First-principles data

When Tc on Al's site in wurtzite AlN in P63mc (net spin 4 μB at charge 0 and 5 μB at charge -1, in a metastable form at charge 0) is calculated with DD-r2SCAN (remark: such values missed their lab check), the structural relaxation energy of the q = 0 state from the atomic positions of the q = -1 state is 0.93 eV, the dimensionless Huang–Rhys coupling constant S for the defect relaxing in charge state 0 from its charge -1 geometry is 20, the effective phonon frequency ħΩ for charge state 0 in the 0/-1 configuration coordinate diagram is 40 meV, the structural relaxation energy of the q = -1 state from the atomic positions of the q = 0 state is 0.96 eV, the dimensionless Huang–Rhys coupling constant S for the defect relaxing in charge state -1 from its charge 0 geometry is 21 and the effective phonon frequency ħΩ for charge state -1 in the 0/-1 configuration coordinate diagram is 39 meV. We ran DFT-HSE06 on Sn on Si's site next to interstitial N in diamond cubic Si in Fd-3m (net spin 0 μB at charge +1 and 1 μB at charge 0) (remark: such values missed their lab check) and found that its structural relaxation energy of the q = +1 state from the atomic positions of the q = 0 state is 0.11 eV, its dimensionless Huang–Rhys coupling constant S for the defect relaxing in charge state +1 from its charge 0 geometry is 5.7, its effective phonon frequency ħΩ for charge state +1 in the +1/0 configuration coordinate diagram is 20 meV, its structural relaxation energy of the q = 0 state from the atomic positions of the q = +1 state is 0.11 eV, its dimensionless Huang–Rhys coupling constant S for the defect relaxing in charge state 0 from its charge +1 geometry is 5.6 and its effective phonon frequency ħΩ for charge state 0 in the +1/0 configuration coordinate diagram is 20 meV. When a selenium dopant on an oxygen site in baddeleyite (ZrO2) (O sublattice position coordinated by 3 Zr atoms, mean separation 2.09 Å, total spin magnetization 0 μB (charge state 0), 1 μB (charge state -1)) is calculated with DD-r2SCAN (remark: such values missed their lab check), the structural relaxation energy of the q = 0 state from the atomic positions of the q = -1 state is 0.90 eV, the dimensionless Huang–Rhys coupling constant S for the defect relaxing in charge state 0 from its charge -1 geometry is 19, the effective phonon frequency ħΩ for charge state 0 in the 0/-1 configuration coordinate diagram is 39 meV and the effective phonon frequency ħΩ for charge state -1 in the 0/-1 configuration coordinate diagram is 35 meV. We ran DD-r2SCAN on Cu on Al's site in rhombohedral LaAlO3 in R-3c (net spin 0 μB at charge +2 and 1 μB at charge +1) (remark: the spin is unsure; a lower electronic state was found; such values missed their lab check) and found that its structural relaxation energy of the q = +2 state from the atomic positions of the q = +1 state is 0.77 eV, its dimensionless Huang–Rhys coupling constant S for the defect relaxing in charge state +2 from its charge +1 geometry is 15, its effective phonon frequency ħΩ for charge state +2 in the +2/+1 configuration coordinate diagram is 41 meV, its structural relaxation energy of the q = +1 state from the atomic positions of the q = +2 state is 0.91 eV, its dimensionless Huang–Rhys coupling constant S for the defect relaxing in charge state +1 from its charge +2 geometry is 17 and its effective phonon frequency ħΩ for charge state +1 in the +2/+1 configuration coordinate diagram is 45 meV. We ran DD-r2SCAN on a niobium substitutional in C in Fd-3m (total magnetic moment 1 μB for q = 0 and 2 μB for q = -1) (remark: such values missed their lab check) and found that its structural relaxation energy of the q = 0 state from the atomic positions of the q = -1 state is 0.05 eV, its dimensionless Huang–Rhys coupling constant S for the defect relaxing in charge state 0 from its charge -1 geometry is 0.67, its effective phonon frequency ħΩ for charge state 0 in the 0/-1 configuration coordinate diagram is 73 meV, its structural relaxation energy of the q = -1 state from the atomic positions of the q = 0 state is 0.05 eV, its dimensionless Huang–Rhys coupling constant S for the defect relaxing in charge state -1 from its charge 0 geometry is 0.70 and its effective phonon frequency ħΩ for charge state -1 in the 0/-1 configuration coordinate diagram is 78 meV. When a barium dopant on a boron site in zinc blende BP in F-43m is calculated with DD-RSH-CAM (remark: unreliable, as a larger cell changes the relaxation energy greatly; this method missed its lab check on levels), the relaxation energy for hole capture in charge state -1 is 0.16 eV and the mean energy of the phonons coupled to hole capture by a centre of charge -1 is 52 meV. When a titanium vacancy defect in antiferrodistortive SrTiO3 (overall spin moment 0 μB when the defect charge is 0, 1 μB when it is -1, metastable arrangement when it is 0) is calculated with DFT-r2SCAN (remark: a lower electronic state was found; one charge is never the lowest (negative U); one charge would lose its carrier to a band; depends on the cell's size; may include a distortion of the host itself; such values missed their lab check), the structural relaxation energy of the q = 0 state from the atomic positions of the q = -1 state is 0.43 eV, the dimensionless Huang–Rhys coupling constant S for the defect relaxing in charge state 0 from its charge -1 geometry is 12, the effective phonon frequency ħΩ for charge state 0 in the 0/-1 configuration coordinate diagram is 13 meV, the structural relaxation energy of the q = -1 state from the atomic positions of the q = 0 state is 0.56 eV, the dimensionless Huang–Rhys coupling constant S for the defect relaxing in charge state -1 from its charge 0 geometry is 18 and the effective phonon frequency ħΩ for charge state -1 in the 0/-1 configuration coordinate diagram is 18 meV. We ran HISS on a silicon vacancy defect in zircon-type ZrSiO4 (overall spin moment 1 μB when the defect charge is -1, 0 μB when it is -2, metastable arrangement when it is -1) (remark: one charge is never the lowest (negative U); such values missed their lab check) and found that its structural relaxation energy of the q = -1 state from the atomic positions of the q = -2 state is 1.94 eV, its dimensionless Huang–Rhys coupling constant S for the defect relaxing in charge state -1 from its charge -2 geometry is 63, its effective phonon frequency ħΩ for charge state -1 in the -1/-2 configuration coordinate diagram is 27 meV, its structural relaxation energy of the q = -2 state from the atomic positions of the q = -1 state is 1.90 eV, its dimensionless Huang–Rhys coupling constant S for the defect relaxing in charge state -2 from its charge -1 geometry is 44 and its effective phonon frequency ħΩ for charge state -2 in the -1/-2 configuration coordinate diagram is 39 meV.